Relaxed structures from a DFT study of CHCHCCHCO adsorbed on Ir(100)

They can include metastable forms and reference structures, such as a clean host or a free molecule. Learned potentials proposed many of the starting structures, and made any amorphous part.

A slab (C5H3Ir80O), relaxed in rev-vdW-DF2 with the first 48 atoms held:
89
Lattice="10.9144 0 0 0 10.9144 0 0 0 25" pbc="T T F"
Ir 0 0 6
Ir 2.729 0 6
Ir 5.457 0 6
Ir 8.186 0 6
Ir 0 2.729 6
Ir 2.729 2.729 6
Ir 5.457 2.729 6
Ir 8.186 2.729 6
Ir 0 5.457 6
Ir 2.729 5.457 6
Ir 5.457 5.457 6
Ir 8.186 5.457 6
Ir 0 8.186 6
Ir 2.729 8.186 6
Ir 5.457 8.186 6
Ir 8.186 8.186 6
Ir 1.364 1.364 7.929
Ir 4.093 1.364 7.929
Ir 6.822 1.364 7.929
Ir 9.55 1.364 7.929
Ir 1.364 4.093 7.929
Ir 4.093 4.093 7.929
Ir 6.822 4.093 7.929
Ir 9.55 4.093 7.929
Ir 1.364 6.822 7.929
Ir 4.093 6.822 7.929
Ir 6.822 6.822 7.929
Ir 9.55 6.822 7.929
Ir 1.364 9.55 7.929
Ir 4.093 9.55 7.929
Ir 6.822 9.55 7.929
Ir 9.55 9.55 7.929
Ir 0 0 9.859
Ir 2.729 0 9.859
Ir 5.457 0 9.859
Ir 8.186 0 9.859
Ir 0 2.729 9.859
Ir 2.729 2.729 9.859
Ir 5.457 2.729 9.859
Ir 8.186 2.729 9.859
Ir 0 5.457 9.859
Ir 2.729 5.457 9.859
Ir 5.457 5.457 9.859
Ir 8.186 5.457 9.859
Ir 0 8.186 9.859
Ir 2.729 8.186 9.859
Ir 5.457 8.186 9.859
Ir 8.186 8.186 9.859
Ir 1.363 1.371 11.815
Ir 4.085 1.366 11.811
Ir 6.816 1.35 11.823
Ir 9.549 1.366 11.823
Ir 1.374 4.101 11.807
Ir 4.095 4.091 11.818
Ir 6.824 4.083 11.822
Ir 9.556 4.094 11.818
Ir 1.367 6.819 11.812
Ir 4.094 6.825 11.817
Ir 6.824 6.833 11.823
Ir 9.555 6.821 11.817
Ir 1.358 9.545 11.817
Ir 4.088 9.545 11.812
Ir 6.827 9.565 11.839
Ir 9.554 9.554 11.826
Ir 2.727 0 13.63
Ir 5.409 0.002 13.638
Ir 2.723 2.736 13.639
Ir 5.443 2.733 13.639
Ir 0.013 5.462 13.637
Ir 2.727 5.456 13.635
Ir 5.457 5.458 13.638
Ir 8.186 5.457 13.63
Ir 2.718 8.179 13.638
Ir 5.443 8.182 13.642
Ir 0.084 0.004 13.69
Ir 8.062 0.01 13.732
Ir 10.903 2.718 13.692
Ir 8.168 2.763 13.679
Ir 0.008 8.188 13.714
Ir 8.159 8.155 13.704
C 9.597 0.005 15.166
C 9.589 8.388 15.264
C 9.753 2.52 15.418
C 8.969 1.252 15.573
C 9.057 9.671 15.654
H 9.54 7.588 16.014
O 9.857 3.355 16.308
H 8.256 1.254 16.408
H 8.352 9.703 16.496

A slab (C5H3Ir80O), relaxed in rev-vdW-DF2 with the first 48 atoms held:
89
Lattice="10.9144 0 0 0 10.9144 0 0 0 25" pbc="T T F"
Ir 0 0 6
Ir 2.729 0 6
Ir 5.457 0 6
Ir 8.186 0 6
Ir 0 2.729 6
Ir 2.729 2.729 6
Ir 5.457 2.729 6
Ir 8.186 2.729 6
Ir 0 5.457 6
Ir 2.729 5.457 6
Ir 5.457 5.457 6
Ir 8.186 5.457 6
Ir 0 8.186 6
Ir 2.729 8.186 6
Ir 5.457 8.186 6
Ir 8.186 8.186 6
Ir 1.364 1.364 7.929
Ir 4.093 1.364 7.929
Ir 6.822 1.364 7.929
Ir 9.55 1.364 7.929
Ir 1.364 4.093 7.929
Ir 4.093 4.093 7.929
Ir 6.822 4.093 7.929
Ir 9.55 4.093 7.929
Ir 1.364 6.822 7.929
Ir 4.093 6.822 7.929
Ir 6.822 6.822 7.929
Ir 9.55 6.822 7.929
Ir 1.364 9.55 7.929
Ir 4.093 9.55 7.929
Ir 6.822 9.55 7.929
Ir 9.55 9.55 7.929
Ir 0 0 9.859
Ir 2.729 0 9.859
Ir 5.457 0 9.859
Ir 8.186 0 9.859
Ir 0 2.729 9.859
Ir 2.729 2.729 9.859
Ir 5.457 2.729 9.859
Ir 8.186 2.729 9.859
Ir 0 5.457 9.859
Ir 2.729 5.457 9.859
Ir 5.457 5.457 9.859
Ir 8.186 5.457 9.859
Ir 0 8.186 9.859
Ir 2.729 8.186 9.859
Ir 5.457 8.186 9.859
Ir 8.186 8.186 9.859
Ir 6.81 1.343 11.828
Ir 1.354 1.369 11.799
Ir 4.088 1.369 11.816
Ir 9.541 1.359 11.812
Ir 1.371 4.108 11.814
Ir 4.092 4.093 11.821
Ir 6.829 4.089 11.804
Ir 9.547 4.089 11.808
Ir 1.382 6.812 11.836
Ir 4.09 6.819 11.833
Ir 6.825 6.831 11.819
Ir 9.557 6.819 11.808
Ir 1.369 9.549 11.814
Ir 4.093 9.547 11.833
Ir 6.816 9.537 11.834
Ir 9.552 9.553 11.811
Ir 0.002 0.008 13.632
Ir 8.198 0 13.642
Ir 2.706 2.719 13.616
Ir 5.457 2.74 13.627
Ir 8.186 2.724 13.636
Ir 10.907 2.727 13.631
Ir 8.188 5.45 13.632
Ir 10.886 5.453 13.634
Ir 0.002 8.19 13.635
Ir 8.233 8.182 13.638
Ir 2.692 0.024 13.695
Ir 5.491 0.04 13.731
Ir 5.495 5.411 13.706
Ir 2.66 8.219 13.713
Ir 5.588 8.184 13.742
Ir 2.615 5.451 13.754
C 4.301 5.834 15.24
C 4.063 8.35 15.199
C 3.985 10.877 15.267
C 4.788 7.181 15.62
C 4.566 9.637 15.665
O 3.347 5.205 15.803
H 4.041 0.8 15.97
H 5.507 7.224 16.447
H 5.276 9.631 16.504

A slab (C5H3Ir80O), relaxed in rev-vdW-DF2 with the first 48 atoms held:
89
Lattice="10.9144 0 0 0 10.9144 0 0 0 25" pbc="T T F"
Ir 0 0 6
Ir 2.729 0 6
Ir 5.457 0 6
Ir 8.186 0 6
Ir 0 2.729 6
Ir 2.729 2.729 6
Ir 5.457 2.729 6
Ir 8.186 2.729 6
Ir 0 5.457 6
Ir 2.729 5.457 6
Ir 5.457 5.457 6
Ir 8.186 5.457 6
Ir 0 8.186 6
Ir 2.729 8.186 6
Ir 5.457 8.186 6
Ir 8.186 8.186 6
Ir 1.364 1.364 7.929
Ir 4.093 1.364 7.929
Ir 6.822 1.364 7.929
Ir 9.55 1.364 7.929
Ir 1.364 4.093 7.929
Ir 4.093 4.093 7.929
Ir 6.822 4.093 7.929
Ir 9.55 4.093 7.929
Ir 1.364 6.822 7.929
Ir 4.093 6.822 7.929
Ir 6.822 6.822 7.929
Ir 9.55 6.822 7.929
Ir 1.364 9.55 7.929
Ir 4.093 9.55 7.929
Ir 6.822 9.55 7.929
Ir 9.55 9.55 7.929
Ir 0 0 9.859
Ir 2.729 0 9.859
Ir 5.457 0 9.859
Ir 8.186 0 9.859
Ir 0 2.729 9.859
Ir 2.729 2.729 9.859
Ir 5.457 2.729 9.859
Ir 8.186 2.729 9.859
Ir 0 5.457 9.859
Ir 2.729 5.457 9.859
Ir 5.457 5.457 9.859
Ir 8.186 5.457 9.859
Ir 0 8.186 9.859
Ir 2.729 8.186 9.859
Ir 5.457 8.186 9.859
Ir 8.186 8.186 9.859
Ir 1.359 1.37 11.813
Ir 4.099 1.351 11.84
Ir 6.826 1.361 11.826
Ir 9.544 1.37 11.818
Ir 1.365 4.09 11.817
Ir 4.095 4.083 11.822
Ir 6.826 4.094 11.817
Ir 9.553 4.096 11.813
Ir 1.366 6.824 11.818
Ir 4.096 6.833 11.823
Ir 6.827 6.821 11.819
Ir 9.56 6.814 11.807
Ir 1.357 9.549 11.812
Ir 6.821 9.549 11.823
Ir 9.549 9.544 11.815
Ir 4.088 9.565 11.823
Ir 2.682 -0.001 13.639
Ir 10.913 0 13.631
Ir 2.715 2.733 13.642
Ir 10.904 2.736 13.638
Ir 2.729 5.457 13.638
Ir 5.457 5.458 13.63
Ir 8.199 5.453 13.637
Ir 10.913 5.459 13.635
Ir 2.715 8.182 13.639
Ir 10.909 8.179 13.639
Ir 8.193 2.727 13.715
Ir 5.431 2.76 13.703
Ir 5.44 8.153 13.68
Ir 8.175 8.197 13.693
Ir 5.336 10.906 13.732
Ir 8.271 10.911 13.69
C 6.872 10.908 15.165
C 6.858 2.525 15.265
C 7.038 8.396 15.423
C 6.247 9.659 15.574
C 6.329 1.24 15.653
H 6.807 3.324 16.015
O 7.142 7.564 16.315
H 5.538 9.658 16.412
H 5.624 1.207 16.495

A slab (C5H3Ir80O), relaxed in rev-vdW-DF2 with the first 48 atoms held:
89
Lattice="10.9144 0 0 0 10.9144 0 0 0 25" pbc="T T F"
Ir 0 0 6
Ir 2.729 0 6
Ir 5.457 0 6
Ir 8.186 0 6
Ir 0 2.729 6
Ir 2.729 2.729 6
Ir 5.457 2.729 6
Ir 8.186 2.729 6
Ir 0 5.457 6
Ir 2.729 5.457 6
Ir 5.457 5.457 6
Ir 8.186 5.457 6
Ir 0 8.186 6
Ir 2.729 8.186 6
Ir 5.457 8.186 6
Ir 8.186 8.186 6
Ir 1.364 1.364 7.929
Ir 4.093 1.364 7.929
Ir 6.822 1.364 7.929
Ir 9.55 1.364 7.929
Ir 1.364 4.093 7.929
Ir 4.093 4.093 7.929
Ir 6.822 4.093 7.929
Ir 9.55 4.093 7.929
Ir 1.364 6.822 7.929
Ir 4.093 6.822 7.929
Ir 6.822 6.822 7.929
Ir 9.55 6.822 7.929
Ir 1.364 9.55 7.929
Ir 4.093 9.55 7.929
Ir 6.822 9.55 7.929
Ir 9.55 9.55 7.929
Ir 0 0 9.859
Ir 2.729 0 9.859
Ir 5.457 0 9.859
Ir 8.186 0 9.859
Ir 0 2.729 9.859
Ir 2.729 2.729 9.859
Ir 5.457 2.729 9.859
Ir 8.186 2.729 9.859
Ir 0 5.457 9.859
Ir 2.729 5.457 9.859
Ir 5.457 5.457 9.859
Ir 8.186 5.457 9.859
Ir 0 8.186 9.859
Ir 2.729 8.186 9.859
Ir 5.457 8.186 9.859
Ir 8.186 8.186 9.859
Ir 1.357 1.363 11.812
Ir 4.088 1.38 11.823
Ir 6.821 1.363 11.823
Ir 9.55 1.358 11.815
Ir 1.359 4.099 11.813
Ir 4.099 4.08 11.84
Ir 6.826 4.089 11.825
Ir 9.544 4.099 11.818
Ir 1.365 6.819 11.817
Ir 4.095 6.812 11.822
Ir 6.826 6.823 11.817
Ir 9.553 6.824 11.813
Ir 6.827 9.55 11.819
Ir 9.561 9.543 11.807
Ir 1.367 9.553 11.818
Ir 4.096 9.562 11.823
Ir -0.001 2.729 13.631
Ir 2.682 2.728 13.639
Ir 2.715 5.462 13.642
Ir 10.904 5.464 13.638
Ir 2.729 8.186 13.638
Ir 5.457 8.187 13.63
Ir 8.199 8.182 13.638
Ir 10.913 8.188 13.635
Ir 2.716 10.911 13.64
Ir 10.909 10.908 13.639
Ir 8.175 0.01 13.692
Ir 5.336 2.72 13.731
Ir 8.271 2.725 13.69
Ir 5.432 5.488 13.703
Ir 8.193 5.456 13.715
Ir 5.441 10.882 13.681
C 6.871 2.722 15.165
C 6.857 5.254 15.265
C 7.04 0.21 15.424
C 6.247 1.472 15.573
C 6.329 3.968 15.653
H 6.808 6.052 16.016
O 7.146 10.294 16.317
H 5.538 1.469 16.411
H 5.623 3.934 16.495

A slab (C5H3Ir80O), relaxed in rev-vdW-DF2 with the first 48 atoms held:
89
Lattice="10.9144 0 0 0 10.9144 0 0 0 25" pbc="T T F"
Ir 0 0 6
Ir 2.729 0 6
Ir 5.457 0 6
Ir 8.186 0 6
Ir 0 2.729 6
Ir 2.729 2.729 6
Ir 5.457 2.729 6
Ir 8.186 2.729 6
Ir 0 5.457 6
Ir 2.729 5.457 6
Ir 5.457 5.457 6
Ir 8.186 5.457 6
Ir 0 8.186 6
Ir 2.729 8.186 6
Ir 5.457 8.186 6
Ir 8.186 8.186 6
Ir 1.364 1.364 7.929
Ir 4.093 1.364 7.929
Ir 6.822 1.364 7.929
Ir 9.55 1.364 7.929
Ir 1.364 4.093 7.929
Ir 4.093 4.093 7.929
Ir 6.822 4.093 7.929
Ir 9.55 4.093 7.929
Ir 1.364 6.822 7.929
Ir 4.093 6.822 7.929
Ir 6.822 6.822 7.929
Ir 9.55 6.822 7.929
Ir 1.364 9.55 7.929
Ir 4.093 9.55 7.929
Ir 6.822 9.55 7.929
Ir 9.55 9.55 7.929
Ir 0 0 9.859
Ir 2.729 0 9.859
Ir 5.457 0 9.859
Ir 8.186 0 9.859
Ir 0 2.729 9.859
Ir 2.729 2.729 9.859
Ir 5.457 2.729 9.859
Ir 8.186 2.729 9.859
Ir 0 5.457 9.859
Ir 2.729 5.457 9.859
Ir 5.457 5.457 9.859
Ir 8.186 5.457 9.859
Ir 0 8.186 9.859
Ir 2.729 8.186 9.859
Ir 5.457 8.186 9.859
Ir 8.186 8.186 9.859
Ir 4.103 1.345 11.83
Ir 1.367 1.377 11.815
Ir 6.824 1.358 11.82
Ir 9.548 1.369 11.811
Ir 4.076 4.093 11.802
Ir 6.803 4.075 11.786
Ir 9.554 4.096 11.803
Ir 1.366 6.817 11.83
Ir 4.107 6.835 11.828
Ir 6.821 6.815 11.812
Ir 9.562 6.829 11.814
Ir 4.111 9.541 11.831
Ir 6.822 9.547 11.822
Ir 1.376 9.56 11.799
Ir 9.542 9.558 11.815
Ir 1.335 4.122 11.857
Ir -0.001 0.02 13.633
Ir 2.718 0.002 13.638
Ir 2.731 2.731 13.639
Ir 5.453 2.744 13.628
Ir 10.903 2.723 13.643
Ir 8.184 2.752 13.626
Ir 5.45 5.418 13.623
Ir 8.142 5.422 13.646
Ir 0.061 8.24 13.616
Ir 2.738 8.189 13.638
Ir 5.415 0.023 13.732
Ir 8.2 0.025 13.712
Ir 2.744 5.455 13.65
Ir 10.913 5.461 13.745
Ir 8.342 8.259 13.747
Ir 5.429 8.111 13.762
C 8.691 6.486 15.242
C 6.816 8.243 15.231
C 6.863 10.784 15.267
O 9.902 6.193 15.614
C 6.257 9.53 15.644
C 7.969 7.62 15.822
H 6.804 0.68 16.004
H 5.547 9.523 16.48
H 8.465 8.138 16.652
